Formula & Space group & Method & Remark & Result \\
\hline
AuAg6In2 & C2/m, #12 & DFT (r2SCAN) & - & ΔHf -0.1 eV/atom \\
gamma′-AlCu3 & - & EAM (force field) & doubtful: it relaxed to a cell whose proportions differ from the given one's by over 8% & volume per atom 13 Å^3/atom \\